DFT (r2SCAN) predicts that CrGa4 (space group Pnnm, #58) has a magnetic moment of 0.00 μB per atom.
DFT (r2SCAN) predicts that KGa3 (space group I-4m2, #119) has a magnetic moment of 0.00 μB per atom.
r²SCAN+rVV10 gives CoC6O2N6H8 (space group C2/m, #12) (remark: the magnetic order is undecided) a magnetic moment of 0.13 μB per atom.
DFT (r2SCAN) predicts that La3Ni2In3 (space group P-62m, #189) has a magnetic moment of 0.00 μB per atom.
DFT (r2SCAN) predicts that Y4AuAl12 (space group Im-3m, #229) has a magnetic moment of 0.00 μB per atom.
DFT (r2SCAN) gives Ta2MoIr (space group Fm-3m, #225) a magnetic moment of 0.00 μB per atom.
DFT (r2SCAN) predicts that Al4TiO8 (space group C2/m, #12) has a magnetic moment of 0.00 μB per atom.
LAK predicts that SrCaSi (space group Pnma, #62) has a magnetic moment of 0.00 μB per atom.
r²SCAN+rVV10 predicts that Y2CuSe (space group Cmcm, #63) has a magnetic moment of 0.00 μB per atom.
r²SCAN+U predicts that MnCO3 (space group P2/c, #13) has a magnetic moment of 0.00 μB per atom.
DFT (r2SCAN) predicts that W4MoO12 (space group I4/mmm, #139) has a magnetic moment of 0.15 μB per atom.
r²SCAN+rVV10 gives KNbWO6 (space group Ima2, #46) a magnetic moment of 0.00 μB per atom.